{"compound": "ordered Sb1.5P1.5AsAl", "space_group": "R3m, #160", "method": "HSE06 hybrid DFT", "theoretical bandgap energy [eV]": 0.00}
{"compound": "enstatite (magnesium metasilicate)", "system": "+3% [010]/[001] shear strain", "method": "DSH", "theoretical bandgap energy [eV]": 8.79, "experiment": "unstrained MgSiO3 (enstatite, Pbca): band gap = 8.8 eV (300 K, normal-incidence specular reflectance)"}
{"compound": "PbGe4O9 (lead tetragermanate)", "space_group": "C2, #5", "system": "+2.4% uniaxial deformation along [100]", "method": "evGW0@PBEsol", "theoretical bandgap energy [eV]": 5.39}
{"compound": "intermetallic HfPdAu", "space_group": "I4mm, #107", "system": "at the lattice parameters of HfPdCu", "method": "r²SCAN+rVV10", "theoretical bandgap energy [eV]": 0.00}
{"compound": "TiSiO4 (titanium orthosilicate)", "space_group": "I41/a, #88", "system": "+4.5% uniaxial deformation along [110]", "method": "GW (G0W0 from r²SCAN)", "theoretical bandgap energy [eV]": 3.91}
{"compound": "indium gallium aluminum oxide InGaAl3O8", "space_group": "Cm, #8", "method": "LAK", "theoretical bandgap energy [eV]": 0.00}
{"compound": "lead germanide PbGe9", "space_group": "I-4m2, #119", "method": "SCAN", "theoretical bandgap energy [eV]": 0.00}
{"compound": "titanium gallium nitride Ti3GaN2", "space_group": "P63/mmc, #194", "system": "at p = 10 GPa", "method": "HISS", "theoretical bandgap energy [eV]": 0.00}
{"compound": "gallium aluminum phosphide GaAl2P3", "space_group": "P3m1, #156", "system": "+0.8% uniaxial deformation along [0001]", "method": "r2SCAN meta-GGA", "theoretical bandgap energy [eV]": 1.85}
{"compound": "lanthanum niobium oxide La3NbO7", "space_group": "Cmcm, #63", "method": "DD-RSH-CAM+SOC", "theoretical bandgap energy [eV]": 5.42, "experiment": "La3NbO7 (phase not stated): band gap = 3.9 eV (powder)"}
{"compound": "CoB (cobalt monoboride)", "space_group": "Pnma, #62", "system": "under biaxial strain of -0.75% in the (100) plane", "method": "DFT-LDA", "theoretical bandgap energy [eV]": 0.00, "experiment": "unstrained CoB (Pnma): band gap = 0 eV (a metal, no gap)"}
{"compound": "TaPdHg2", "space_group": "P4/mmm", "method": "AM05", "theoretical bandgap energy [eV]": 0.00}
{"compound": "AlCu2BS4", "space_group": "Aem2, #39", "method": "DSH", "theoretical bandgap energy [eV]": 2.39}
{"compound": "CrCs2ClBr5", "space_group": "I4mm, #107", "system": "ferromagnetic (101) planes stacked antiferromagnetically", "method": "r2SCAN meta-GGA", "theoretical bandgap energy [eV]": 0.00}
{"compound": "Ba2Ag4InGe3", "space_group": "P-4m2", "method": "HSE03", "theoretical bandgap energy [eV]": 0.00}
{"compound": "intermetallic CsNaMgPb", "space_group": "Ama2, #40", "system": "+0.75% uniaxial deformation along [001]", "method": "GGA-PBEsol", "theoretical bandgap energy [eV]": 0.00}
{"compound": "Bi3O4At", "space_group": "P4/mmm", "method": "GGA-PBEsol", "theoretical bandgap energy [eV]": 0.65}
{"compound": "ordered Si0.5Ge2.5N4", "space_group": "Pm, #6", "system": "+5.4% [001]/[010] shear strain", "method": "r2SCAN meta-GGA", "theoretical bandgap energy [eV]": 2.99}
{"compound": "vanadium zirconium platinum sulfide VZrPt2S8", "space_group": "P3m1, #156", "system": "at p = 1.5 GPa", "method": "HSE06+D3(BJ)", "theoretical bandgap energy [eV]": 0.00}
{"compound": "Li5HF4", "space_group": "R-3m, #166", "system": "under biaxial strain of +3% in the (0001) plane", "method": "GGA-PBEsol", "theoretical bandgap energy [eV]": 5.03}
{"compound": "RhSrO6Br", "space_group": "P312, #149", "system": "at the lattice parameters of SrRhO6I", "method": "HSE06 hybrid DFT", "remark": "doubtful: two programs disagree under PBEsol", "theoretical bandgap energy [eV]": 2.41}
{"compound": "lanthanum copper selenide LaCuSe", "space_group": "P4/nmm, #129", "method": "HSE06 hybrid DFT", "theoretical bandgap energy [eV]": 0.00}
{"compound": "C7H5BrO2", "space_group": "P21, #4", "method": "HSE06+D3(BJ)", "theoretical bandgap energy [eV]": 3.08}
{"compound": "Er2CCl2", "space_group": "P-3m1", "method": "HSE06+D3(BJ)", "theoretical bandgap energy [eV]": 1.44}